1. Sr2BiVO6 (space group Cmc21): Meep, on r2SCAN with the gap of HSE06 wire grid polariser extinction ratio (ER) at 248 nm 4.4 dB, wire-grid pass-axis transmission (248 nm) 86 %
2. BiWAsO6 (space group Amm2): Meep, on r2SCAN with the gap of HSE06 wire grid polariser extinction ratio (ER) at 248 nm 7.5 dB, wire-grid pass-axis transmission (248 nm) 76 %
3. K2V3O8 (space group P4bm): Meep, on r2SCAN+U with the gap of HSE06 wire grid polariser extinction ratio (ER) at 248 nm 2.8 dB, wire-grid pass-axis transmission (248 nm) 90 %